DFT results

TASK run on interstitial H near the interface of SiO2 on the polar faces of 4H-SiC, 1.5 Å into the amorphous SiO2 from interface 2, the C face, (000-1), of 4H-SiC against SiO2, bonded to 2 O at charge +1, bonded to 1 O at charge -1 (remark: one site in one model; includes a wider rearrangement of the stack; the H stays a proton, with its electrons on the stack's own atoms; not converged with the cell's size; its depth differs with its charge; the same calculation in HSE06 missed its lab check) finished: Et − Ev (+1/-1), 4H-SiC = 1.21 eV